Ru growth on the Ru(0001) surface by thermal ALD with Ru(acac)3/O3/H2 cycles, doses: 10 Pa for 2 s then 100 Pa for 10 s then 100 Pa for 10 s, with 5 s purges, acac: acetylacetonate / a mean-field microkinetic model on optB88-vdW//rev-vdW-DF2 (worse than guessing on published processes) (remark: this model missed its lab check; the model has no sink for the precursor's carbon, so any that stays limits growth; no growth of Ru, with solid RuO2 favoured; that may be false, as this functional puts deposition too far uphill) / net number of Ru atoms deposited per unit area per cycle at 100 °C: 0.00 atoms/nm²